First-principles data

formula & symmetry & case & theory & remark & result \\
\hline
VNi$_{2}$Ge & - & (010) slab, thickness t ≈ 8 Å (ordered-cell indices) & DFT (PBEsol) & - & work function 4.65 eV \\
CsNa$_{2}$Bi & P-3m1, no. 164 & (10-11) facet, t$_{film}$ = 8.9 Å & sX-LDA & - & ionization potential 2.89 eV \\
PaP$_{2}$ & P4/nmm, no. 129 & point defect $\mathrm{V_{P}}$ (q = 0) (5-fold site), 24-atom supercell & DFT (r2SCAN) & - & density of states within about 0.4 eV of the Fermi level 0.945 states/eV per atom \\
W$_{2}$N & P6$_{3}$/mmc, no. 194 & point defect $\mathrm{V_{W}}$ (q = 0), W-rich case, periodic cell with 24 atoms & hybrid DFT (HSE06) & doubtful: it includes the strain energy of another functional's geometry & formation energy 2.46 eV \\
V$_{7}$CrC$_{4}$O$_{4}$ & Cm, no. 8 & - & PBEsol+DMFT & - & largest lasting moment of a d shell in the paramagnet 0.679 μB; largest instantaneous moment of a d shell 2.037 μB; mass enhancement of the quasiparticles 1.429 \\
RuI$_{3}$ & P6$_{3}$/mcm, no. 193 & point defect $\mathrm{Mn_{Ru}}$, substitution level 1/6 & GAM & - & density of states within about 0.4 eV of the Fermi level 0.978 states/eV per atom; spin polarisation near the Fermi level 8.08 %; net spin moment of the cell 4.643 μB; largest spin moment on one atom 4.144 μB \\
RbK2P & Fm-3m & (110) surface, 14.0 Å film & DFT-LDA & - & electron affinity 2.56 eV \\
Zr6BiSb & Pm-3 & Cd substituting for Bi, 1 in 4 & DFT (r2SCAN) & - & density of states within about 0.4 eV of the Fermi level 1.217 states/eV per atom \\
Ba$_{3}$Pt$_{4}$Sn$_{4}$ & I-42m, no. 121 & - & vdW-DF & - & density of states within about 0.4 eV of the Fermi level 0.627 states/eV per atom \\
Cr$_{3}$Ni$_{12}$Zn & P4/mmm, no. 123 & point defect $\mathrm{Pd_{Ni}}$ (site 1 of 5), 4.17% Pd doping & DFT (r2SCAN) & - & lattice constant a 3.549 Å; lattice constant c 14.12 Å; mean distance from the doped site to its 12 nearest neighbours 2.551 Å; change in volume per atom 1.573 % \\
CuAlI$_{4}$ & I-4, no. 82 & point defect $\mathrm{In_{Al}}$, substitution level 1/5 & LAK & doubtful: it includes the strain energy of another functional's geometry & substitution energy 0.37 eV \\
Nb$_{4}$Cu$_{8}$AlGa$_{3}$ & I4/mmm, no. 139 & - & PET-OMAD-S (machine-learned potential) & - & bulk modulus 142 GPa \\
YBiO$_{4}$ & P2/c, no. 13 & (001) facet, t$_{film}$ = 8.2 Å & hybrid DFT (HSE06) & - & surface energy 0.98 J/m² \\
BaCa3Sb2O & I4mm & - & HLE16 & - & mean electron effective mass 0.33 electron masses \\
Ag5Al3 & I4mm & Li substituting for Ag (site 2 of 4), 5% Li & hybrid DFT (HSE06) & - & density of states within about 0.4 eV of the Fermi level 0.186 states/eV per atom \\
NiIn$_{3}$ & P4$_{2}$/mnm, no. 136 & - & DFT (r2SCAN) & - & lowest optical phonon at the zone centre (negative if imaginary) 20.79 cm⁻¹ \\
Sr$_{2}$IrRh$_{4}$Sb$_{3}$ & P-4m2, no. 115 & point defect $\mathrm{Ir_{Sb}}$ (q = 0) (4-fold site), 30-atom supercell & HISS & - & density of states within about 0.4 eV of the Fermi level 0.524 states/eV per atom \\
Cu$_{6}$Zn & R-3, no. 148 & (10-11) facet, t$_{film}$ = 12.7 Å & BEEF-vdW & doubtful: it includes the strain energy of another functional's geometry & surface energy 1.53 J/m² \\
Nb$_{5}$S$_{2}$ & I4/mmm, no. 139 & (110) facet, t$_{film}$ = 9.5 Å & r2SCAN+rVV10 & - & density of states within about 0.2 eV of the Fermi level 0.699 states/eV per atom \\
ScAsSe & Pnma, no. 62 & (001) facet, t$_{film}$ = 4.5 Å & DFT (PBEsol) & - & electron affinity 5.13 eV \\
A15 Nb$_{3}$Al & - & point defect $\mathrm{Sc_{Nb}}$, substitution level 1/24 & DFT (r2SCAN) & - & substitution energy 0.13 eV \\
VCr$_{8}$ & I4/mmm, no. 139 & - & DFT-LDA & - & density of states within about 0.2 eV of the Fermi level 0.608 states/eV per atom \\
TiRh2Sn & I4/mmm & neutral Sn vacancy, 32-atom cell & DFT (r2SCAN) & - & mean outward shift of the defect site's first shell of neighbours -0.096 Å; largest shift of a host atom 0.217 Å \\
RhPt$_{5}$Pd$_{4}$ & P4/mmm, no. 123 & (101) facet, t$_{film}$ = 10.9 Å & DFT (r2SCAN) & - & density of states within about 0.2 eV of the Fermi level 1.758 states/eV per atom \\